DFT results

crystal, space group, system, functional, result
titanium gallium nitride (Ti₄GaN₂), Cmcm, "O substituting for N, 25% O-doped", r2SCAN meta-GGA, unit-cell edge length a 3.138 Å; unit cell dimension b 10.34 Å; lattice constant c 10.67 Å; average bond length at the dopant site (6 nearest neighbors) 2.145 Å; change in average atomic volume 0.109 %
yttrium gallium nitride (Y₄Ga₂N), I4/mmm, "(001)-oriented surface, 22.3 Å slab", DFT-LDA, D(E) averaged from about 0.2 eV below to about 0.2 eV above EF 0.482 states/eV per atom
Mg-Zn-Bi compound MgZnBi, C2/m, -, rVV10, lowest optical-branch frequency at the BZ center (negative for an imaginary mode) 31.85 cm^-1
Ba-Ag-Bi compound BaAgBi, P6₃/mmc, "(112̄0)-oriented surface, 7.4 Å slab", DFT (PBEsol), work function φ 3.6 eV